a free-standing (111) film of 2 cation layers cut from monoclinic (P21/c) ZrO2, with 4 H2O taken up on each face per 49 Å² cell / r²SCAN+rVV10 (remark: not checked against measurements) / mean bond length of OH bound to 2 cations (at the surface): 2.17 Å / mean Bader charge of OH bound to 2 cations (at the surface): -0.70 e / mean bond length of H2O bound to 1 cation (at the surface): 2.40 Å / mean Bader charge of H2O bound to 1 cation (at the surface): 0.01 e
unsupported (101) nanosheet comprising 5 cationic layers of t-HfO2 (P42/nmc), indexed on a 3.6 × 3.6 × 5.2 Å cell, with 4 H2O taken up on each face per 45 Å² cell / r²SCAN+rVV10 (remark: not checked against measurements; it may have no barrier to the lower form; some molecules are loosely bound and turn easily; sensitive to the arrangement of H; only metastable) / mean bond length of OH bound to 2 cations (at the face with the higher vacuum level): 2.13 Å / mean Bader charge of OH bound to 2 cations (at the face with the higher vacuum level): -0.68 e / mean Bader charge of H2O bound to no cations (at the face with the higher vacuum level): 0.00 e / mean bond length of H2O bound to 1 cation (at the face with the higher vacuum level): 2.31 Å / mean Bader charge of H2O bound to 1 cation (at the face with the higher vacuum level): 0.02 e
unsupported (-111) nanosheet comprising 5 cationic layers of m-Hf0.5Zr0.5O2 (P21/c), Hf and Zr in alternate planes, with 1 HCl taken up on each face per 44 Å² cell / r²SCAN+rVV10 (remark: not checked against measurements) / mean bond length of OH bound to 2 cations (at the surface): 2.17 Å / mean Bader charge of OH bound to 2 cations (at the surface): -0.68 e